formula & symmetry & functional & result & observed \\
\hline
Ti$_5$Be$_2$B$_4$ & Immm & r²SCAN & calculated density 4.13 g/cm³; energy relative to the most stable decomposition products 62 meV/atom; cohesive energy E$_c$ 5.73 eV atom⁻¹; total DOS at the Fermi energy 0.32 per eV per atom & - \\
TlAuS$_2$ & Imma & r²SCAN & E$_f$ -0.2 eV atom⁻¹ & - \\
Tl$_2$Pb$_3$Se$_4$ & P$\bar{3}$m1 & HSE & calculated smallest direct gap 0.55 eV & - \\
Sc$_2$TiBe$_3$Si$_3$ & P$\bar{6}$2m & r²SCAN & V/N 14 Å3/atom & - \\
Cs$_2$PbBr$_4$ & I4/mmm & r²SCAN+rVV10 & net magnetic moment μ 0.0 μB per atom & - \\
Cu2NiO3 & C2 & r²SCAN & V/N 10 Å3/atom & - \\
copper(I) bromide (CuBr) & R3m & r²SCAN+D4 & E$_f$ -0.2 eV atom⁻¹ & CuBr (sphalerite, F-43m): formation enthalpy = -104.6 kJ/mol \\
HfRhBi & F$\bar{4}$3m & r²SCAN & E$_f$ -0.7 eV atom⁻¹ & - \\